First-principles data

formula	case	theory	remark	C_Q(⁷¹Ga) [MHz]
InGaZnO4 in the amorphous state	Ga atom (bonded to 4 O; 3.89 Å from the defect) at an O vacancy holding one H (charge -1; as H on metal; the missing O was bonded to 2 Ga and 1 Zn; nearest metals In at 2.0 Å, In at 2.1 Å, In at 2.4 Å, Ga at 2.8 Å and Ga at 3.5 Å)	LAK on r2SCAN geometries	such values missed their lab check; a learned potential made the glass; it may ionize in a larger cell; metals trap two of the electrons, and in HSE06 such forms are almost never as stable as charge +1	-26.0
amorphous Ga2O3	Ga atom (bonded to 4 O and 2 H; to 5 O without the defect; 1.65 Å from the defect) at an O vacancy holding two H (charge 0; as two H on metals; the missing O was bonded to 3 Ga; nearest metals Ga at 1.7 Å, Ga at 1.9 Å, Ga at 2.1 Å, Ga at 2.9 Å and Ga at 3.2 Å)	LAK on r2SCAN geometries	such values missed their lab check; a learned potential made the glass	17.2